First-principles data

* scheelite-type ScVO4: r2SCAN+rVV10 formation energy -3.19 eV per atom
* VO (space group Pmmn, No. 59): r2SCAN+U formation energy -2.12 eV per atom; vs experiment: VO (NaCl type, Fm-3m): formation enthalpy -431 kJ/mol
* NdAlO3 (space group R-3c): r2SCAN+U formation energy -3.67 eV per atom; vs experiment: formation enthalpy -1794.1 kJ/mol, or -3.7189 eV/atom (perovskite, 298 K)
* Ag9Au17Te (space group Imm2): r²SCAN formation energy -0.03 eV per atom
* ThTe2 (space group Pnma): r2SCAN+D4 formation energy -1.43 eV per atom
* Na3SeS2 (space group P-62m): r2SCAN+rVV10 formation energy -1.00 eV per atom
* SrTiF6 (space group Fm-3m): r²SCAN formation energy -3.93 eV per atom
* Mg2IrSi (space group R3m, No. 160): optB86b-vdW formation energy -0.46 eV per atom
* Be(HCO3)2 (space group P4122): r2SCAN+rVV10 formation energy -1.60 eV per atom
* 2H-NbTe2 (space group P63/mmc), no spin: r2SCAN+rVV10 formation energy -0.53 eV per atom
* CsSeS3 (space group P1, No. 1): r2SCAN+rVV10 formation energy -0.52 eV per atom
* CuMg8Ni15O24 (space group Cmm2, No. 35): r2SCAN+U formation energy -1.82 eV per atom
* Ba3Mg4Ir4 (space group I4/mmm, No. 139): r2SCAN+rVV10 formation energy -0.24 eV per atom
* In7As5Te3 (space group Cm, No. 8): r2SCAN+rVV10 formation energy -0.37 eV per atom
* Ba4Mn3Po(PO4)8 (space group P-1, No. 2): r2SCAN+U formation energy -2.58 eV per atom
* LiMg3Ti7PO16 (space group P1, No. 1): r2SCAN+U formation energy -2.93 eV per atom
* Sc4NiAu3Pb4 (space group P-43m, No. 215): r²SCAN formation energy -0.63 eV per atom
* La2InAlO6 (space group Cmc21, No. 36): r2SCAN+rVV10 formation energy -3.11 eV per atom
* ThRu2P2 (space group P3221, No. 154): r²SCAN formation energy -1.12 eV per atom
* Mn2Fe2Rh5Hg3 (space group Pmm2, No. 25): r²SCAN formation energy -0.21 eV per atom
* Ti6Ru2C5 (space group R-3m): r²SCAN formation energy -0.77 eV per atom
* Cs2SrCaBr6 (space group P21/c): r²SCAN formation energy -2.27 eV per atom
* LiTaB3 (space group R-3m): r2SCAN+rVV10 formation energy -0.57 eV per atom
* Mg5Al2Te8 (space group I-4m2, No. 119): r2SCAN+rVV10 formation energy -0.84 eV per atom